Computed values

Al(CH3)Cl adsorbed on the (100) facet of NiAl with Al as the terminating layer
functional: rev-vdW-DF2
work function change upon adsorption at one adsorbate per 1.0 nm²: 0.14 eV
upper end of the adsorbate's harmonic vibrational spectrum: 3015 cm⁻¹